ωB97M-V//ωB97X-D3(BJ) run on gaseous YI2, name: yttrium diiodide (remark: not checked against measurements) finished: vertical ionisation energy (VIE) = 6.53 eV, adiabatic IP = 6.49 eV, EA_adiab = 1.83 eV